Q: What does r²SCAN give for a substitutional Ta impurity at the Mo site (site 2 of 2) in hexagonal Mo₃K₂As₃ (space group P6̄m2, hexagonal) (1 in every 12 substituted)?
A: The substitution energy is -0.08 eV.

Q: What does GGA-PBEsol give for a substitutional Al impurity at the Hg site (site 3 of 3) in triclinic Hg₃BeS₄ (space group P1, triclinic) (1 in every 12 substituted) (remark: doubtful: it relaxed to a cell whose proportions differ from the given one's by over 8%)?
A: The substitution energy is -1.69 eV.

Task: estimate the GGA-PBEsol result for a substitutional Co impurity at the Ni site (6-fold site) in monoclinic Cu₂Ni₇La₃ (space group C2/m, monoclinic) (1 in every 21 substituted).
Answer: substitution energy 0.46 eV

Q: What does r2SCAN+SOC give for a substitutional Bi impurity at the Se site (next to 1 Mo and 2 W) in orthorhombic MoTiW₂Se₈ (space group Pmm2, orthorhombic) (1 in every 16 substituted) (remark: doubtful: it includes the strain energy of another functional's geometry)?
A: The substitution energy is 2.30 eV.

Q: What does GAM give for a substitutional Bi impurity at the Ge site (next to 4 Si) in tetragonal ordered Sn₀.₂₅Si₀.₂₅Ge₀.₅ (space group P4̄m2, tetragonal) (1 in every 16 substituted)?
A: The substitution energy is 1.01 eV.

Q: What does r2SCAN+rVV10 give for a substitutional Mn impurity at the Hg site in zinc-blende HgTe (1 in every 16 substituted)?
A: The substitution energy is -0.77 eV.

Q: What does GGA-PBEsol give for a substitutional W impurity at the Hf site (next to 2 C and 1 N) in orthorhombic Hf₄CN (space group Cmmm, orthorhombic) (1 in every 16 substituted)?
A: The substitution energy is 0.93 eV.

Q: What does rVV10 give for Zr substituting for In (4-fold site) in In3AlSe6 (space group Cm) (1 in 12)?
A: The substitution energy is -2.08 eV.

Q: What does PET-OMat-S (machine-learned potential) give for a substitutional Cd impurity at the Sc site in tetragonal Rh₉WSc₂ (space group P4/mmm, tetragonal) (1 in every 8 substituted)?
A: The substitution energy is 2.81 eV.

Task: estimate the LDA result for a substitutional Pt impurity at the Ru site in tetragonal AgRuSc₄ (space group P4/mmm, tetragonal) (1 in every 4 substituted) (remark: doubtful: it includes the strain energy of another functional's geometry).
Answer: substitution energy -0.96 eV

Task: estimate the r2SCAN+rVV10 result for a substitutional Co impurity at the Mn site (site 2 of 2) in α-MoMnO₄ (1 in every 4 substituted) (remark: not the ground state).
Answer: substitution energy 1.99 eV

Q: What does r2SCAN+D3(BJ)-ATM give for a substitutional Ag impurity at the Bi site (6-fold site) in triclinic NbBiO₄ (1 in every 4 substituted)?
A: The substitution energy is 4.51 eV.

Task: estimate the HSE result for As substituting for Ge (site 4 of 4) in Si5CGe4 (space group P1) (1 in 12).
Answer: substitution energy 0.54 eV

Q: What does r2SCAN+D4 give for a substitutional S impurity at the N site in rhombohedral CdThNAs (space group R3̄m, rhombohedral) (1 in every 8 substituted)?
A: The substitution energy is 0.37 eV.

Task: estimate the r²SCAN result for a substitutional Zn impurity at the Co site in cubic Co₄IrTa (space group F4̄3m, cubic) (1 in every 16 substituted) (remark: doubtful).
Answer: substitution energy 0.16 eV

Q: What does r²SCAN give for a substitutional Sn impurity at the Al site (site 1 of 2) in D022 Al₃Nb (space group I4/mmm, tetragonal) (1 in every 27 substituted)?
A: The substitution energy is 1.48 eV.

Task: estimate the PET-OMat-S (machine-learned potential) result for a substitutional Si impurity at the Ge site (4-fold site) in tetragonal IrBaGe₃ (space group I4mm, tetragonal) (1 in every 15 substituted).
Answer: substitution energy 0.01 eV

Task: estimate the WC result for a substitutional Au impurity at the Ni site in tetragonal NiMgSi (space group P4/nmm, tetragonal) (1 in every 8 substituted) (remark: doubtful: it includes the strain energy of another functional's geometry).
Answer: substitution energy 1.04 eV

Task: estimate the LDA result for a substitutional Pt impurity at the Ir site in cubic IrMoV₂ (space group Fm3̄m, cubic) (1 in every 8 substituted) (remark: doubtful: it includes the strain energy of another functional's geometry).
Answer: substitution energy 0.32 eV

Q: What does SOGGA give for Pb substituting for In in InSn2Br5 (space group Fmmm) (1 in 4) (remark: doubtful: it includes the strain energy of another functional's geometry)?
A: The substitution energy is 0.82 eV.

Q: What does GGA-PBEsol give for a substitutional Co impurity at the Ta site in A15 AuTa₃ (1 in every 24 substituted)?
A: The substitution energy is 0.30 eV.

Task: estimate the r²SCAN result for a substitutional K impurity at the Sr site (site 2 of 2) in trigonal Ta₂ScSr₃O₉ (space group P3̄m1, trigonal) (1 in every 6 substituted).
Answer: substitution energy 0.61 eV

Task: estimate the r²SCAN result for a substitutional As impurity at the Sb site in tetragonal Pd₂TiSb (space group P4/mmm, tetragonal) (1 in every 8 substituted).
Answer: substitution energy -0.05 eV

Task: estimate the HSE result for Ga substituting for Sn in Sc2Pd2Sn (space group P4/mbm) (1 in 6).
Answer: substitution energy 0.43 eV